FeSeS (space group P2/m), 1 + 1 superlattice | PBEsol | bulk elastic modulus 149 GPa
orthorhombic Al3N2P (space group Imm2) | PET-OMAD-S (machine-learned potential) | bulk elastic modulus 142 GPa